Simulation summary

## MgNiTi$_{3}$SnO$_{10}$ (P2/m, no. 10), (011)-oriented surface, slab: large
the study of adsorption in HSE06 (starting from r2SCAN's structures) results
ΔE$_{ads}$(OH) at the HSE06 level: 1.54 eV